First-principles data

[RPBE ΔSCF on r2SCAN+rVV10 geometries] Mo(110), with half a layer of O in threefold hollows (2×1), Cl atom (bonded to 3 Mo of the surface) of reacted MoCl5 (split into Cl4Mo (on Mo and O) and Cl (on Mo)), coverage 0.89 per nm² (remark: its lab check passed, but had no case like this; other products may be lower): Cl 2p3/2 core-electron binding energy (CEBE) from E_F on a scale anchored to one measured line = 198.93 eV
[HSE06 ΔSCF on r2SCAN+rVV10 geometries] α-cristobalite SiO2(101) surface with 4.9 Si-CH3 groups per nm², Cl atom (bonded to Al; one of 3 alike) of intact adsorbed AlCl3, coverage 0.61 × 10¹⁴ cm⁻² (remark: its lab check passed, but had no case like this): Cl 2p3/2 core ionization energy (relative to the vacuum level of the surface with no adsorbate, calibrated using one experimental peak) = 203.93 eV